Computed values

When a surface Ni atom (bonded to 6 Al and 4 Ni, and to C of the adsorbate; level with the adsorbate-free surface's top heavy atom) beside reacted Ni(CO)4 (split into C3NiO3 (on Al and Ni) and CO (on Ni)) on clean NiAl(110) slab (1.08 nm⁻² coverage) is calculated with r2SCAN+rVV10 (remark: other products may be lower), the min. Ni-Al bond distance is 2.45 Å, the distance from Ni to its farthest bonded Al neighbor is 2.56 Å, the minimum Ni–Ni bond length is 2.86 Å, the maximum bond distance r_max(Ni–Ni) is 2.94 Å and the Ni–C bond length to the adsorbate is 1.75 Å.